Computed values

We ran r2SCAN+rVV10 on the reaction Ti-O + HBr → Ti-Br + H-O of one molecule with one Ti-O bond in glassy TiO2 (single typical site: bond length 1.74 Å, Ti under attack with 6 O neighbors, departing O with 2 Ti neighbors and a bond angle of 165°) (remark: this method missed its lab check on reaction energies; a learned potential made the glass; other bonds change too; the search is unsure in glasses with a metal; the molecule splits at another bond first; the attacked bond doesn't fully break) and found that its Δ_rG at 25 °C and gas partial pressures of 1 bar each is 2.28 eV, its Δ_rG at 400 °C and gas partial pressures of 1 bar each is 2.93 eV and its Δ_rG at 900 °C and gas partial pressures of 1 bar each is 3.77 eV.
When the reaction Ga-O + H2 → Ga-H + H-O of one molecule with one Ga-O bond in glassy Ga2O3 (one site chosen for a low-lying TS, d(Ga–O) = 1.79 Å, ∠Ga–O–Ga = 103°, 4 O on the attacked Ga, 2 Ga on the leaving O) is calculated with r2SCAN+rVV10 (remark: this method missed its lab check on reaction energies; a learned potential made the glass; other bonds change too; the search is unsure in glasses with a metal; reducing the cations instead may be far more favourable; includes a lasting rearrangement of the glass), the Δ_rG at 25 °C and gas partial pressures of 1 bar each is 0.24 eV, the Δ_rG at 400 °C and gas partial pressures of 1 bar each is 0.73 eV and the Δ_rG at 900 °C and gas partial pressures of 1 bar each is 1.37 eV.
We ran r2SCAN+rVV10 on the reaction Zr-O + HBr → Zr-Br + H-O of one molecule with one Zr-O bond in amorphous ZrO2 (at one 2.18 Å bond picked as typical, with the attacked Zr bonded to 7 O, and the leaving O to 3 Zr at angles of 102° and 103° to the bond) (remark: this method missed its lab check on reaction energies; a learned potential made the glass; other bonds change too; the search is unsure in glasses with a metal; the attacked bond doesn't fully break) and found that its Δ_rG at 25 °C and gas partial pressures of 1 bar each is 2.22 eV, its Δ_rG at 400 °C and gas partial pressures of 1 bar each is 2.83 eV and its Δ_rG at 900 °C and gas partial pressures of 1 bar each is 3.62 eV.
We ran r2SCAN+rVV10 on the reaction Ga-O + H2O → Ga-OH + H-O of one molecule with one Ga-O bond in glassy InGaZnO4 (at one 1.84 Å bond picked for a low transition state and for a low product, with the attacked Ga bonded to 4 O, and the leaving O to 2 Ga and 1 Zn at angles of 111° and 123° to the bond) (remark: this method missed its lab check on reaction energies; a learned potential made the glass; other bonds change too; the search is unsure in glasses with a metal; the molecule splits at another bond first; the attacked bond doesn't fully break) and found that its Δ_rG at 25 °C and gas partial pressures of 1 bar each is -0.34 eV, its Δ_rG at 400 °C and gas partial pressures of 1 bar each is 0.27 eV and its Δ_rG at 900 °C and gas partial pressures of 1 bar each is 1.05 eV.